Simulation summary

| Crystal | Symmetry | Method | Remark | Enthalpy of formation [eV/atom] | lab value |
|---|---|---|---|---|---|
| Al$_2$NBr | P-6m2, #187 | PET-MAD-S 1.6 (machine-learned potential) | doubtful: it includes the strain energy of another functional's geometry | -0.59 | - |
| K$_2$GeBr$_6$ | P4/mnc, #128 | PBE+D3(BJ) | doubtful: it includes the strain energy of another functional's geometry | -1.35 | - |
| post-perovskite Ga$_2$O$_3$ | - | PBEsol | - | -1.71 | Ga2O3 (C2/m): formation enthalpy -259.9 kcal/mol, or -2.254 eV/atom (298 K) |
| Pb2HfTiO6 | Pmm2 | PBE | - | -2.43 | - |